## 180° ferroelectric domain wall lying in the (10-10) plane of wurtzite Al0.833Zn0.083Hf0.083N, zigzag inversion domain wall IDB*, one random distribution of the alloying elements, 216 sites in the model
LDA on r²SCAN+rVV10 geometries results
remark: not checked against measurements
wall energy: 219 mJ/m²
average activation energy per unit wall area for moving a flat domain wall by one step: 351 mJ/m²

## wurtzite GaN [P6_3mc], nitrogen–gallium divacancy (VN–VGa), charge -1, spin 1/2, about C1 symmetry, nucleus: Ga with 4 N at 1.95 Å, 3.49 Å from the atom with the most spin
PBEsol on HSE06 geometries results
remark: the isotropic part lacks core polarization
⁶⁹Ga isotropic hyperfine coupling: -8.49 MHz
axial hyperfine coupling constant b of ⁶⁹Ga (with A∥ = a + 2b): 0.43 MHz